formula	symmetry	case	theory	N(E) within ~0.4 eV of EF [states/eV per atom]
Sc5Si6	P2/m	point defect Zr_Sc (site 2 of 3), 1 in 20	PBEsol	0.437
LaY2Al9	C2/m	neutral Y-on-Al antisite (site 1 of 3), 36-atom cell	PBEsol	0.550